{"formula": "F1 Mn2 P1", "sg": "Pm", "xc": "DFT (PBE)", "⟨d⟩ from the F site to its 3 NNs [Å]": 2.174}